Computed values

LDA run on WRu3 [Pmm2] (remark: doubtful: it includes the strain energy of another functional's geometry) finished: formation energy = 0.0 eV per atom
r²SCAN run on magnesium titanium trioxide (MgTiO₃) [Cmc2₁] finished: mean electronic relative permittivity = 4.860, long-wavelength refractive index (mean over directions) = 2.204 [measured: MgTiO3 (geikielite (hexagonal), R-3): refractive index = 2.19 (mean index)]
AFQMC run on RbClF₂ [R3̄m] finished: cohesive energy = 2.692 eV/atom
GFN1-xTB (tight binding) run on 4H-SiC [P63mc], +3% biaxial strain in the (10-10) plane finished: computed smallest direct gap = 2.996 eV [measured: unstrained SiC (3C, F-43m): smallest direct gap = 6.0 eV (298 K)]
r²SCAN+SOC run on iron monoaluminide (FeAl) [Imma] finished: net magnetic moment = 1.1 μB per atom
r²SCAN run on MgHg₂Se₂Te [Imm2] finished: volume = 31 Å³ per atom
r²SCAN-L run on PbSn₂ZnS₄ [Cm], (100)-plane biaxial strain: +3% finished: energy relative to the unstrained cell = 5.951 meV/atom, mean in-plane stress, positive in tension = 1.340 GPa
AM05 run on LaZn₂GaAl [Imm2] finished: density of states within about 0.2 eV of the Fermi level = 0.287 states/eV per atom